Simulation summary

Pt₁₄NiV in P4/mmm by r2SCAN meta-GGA → g(EF) 1.23 per eV per atom
Ga₂Pt₂LaSr in P3̄m1 by r2SCAN meta-GGA → g(EF) 0.58 per eV per atom
NaLiSn2S4 in Fmm2 by r2SCAN meta-GGA → g(EF) 0.14 per eV per atom
IrMgO₄ in P2₁/c by r2SCAN meta-GGA → g(EF) 0.10 per eV per atom
LaAg2IrO6 in P21/c by r2SCAN meta-GGA → g(EF) 0.40 per eV per atom
Sr4NiAu in C2/c by r2SCAN meta-GGA → g(EF) 0.62 per eV per atom
IrNiMg₂Ge₂ in Ibam by r2SCAN meta-GGA → g(EF) 0.47 per eV per atom
Zr6CN in P-31c by r2SCAN meta-GGA → g(EF) 0.80 per eV per atom
TiIrPdGa in I-4m2 by r2SCAN meta-GGA → g(EF) 0.15 per eV per atom
GaIn₅Ag in C2/c by r2SCAN meta-GGA → g(EF) 0.41 per eV per atom
Pd₄Mg₇Ca₃ in C2/m by r2SCAN meta-GGA → g(EF) 0.43 per eV per atom
Bi₆Au₂PtRh in P2₁/c by r2SCAN+rVV10 → g(EF) 0.48 per eV per atom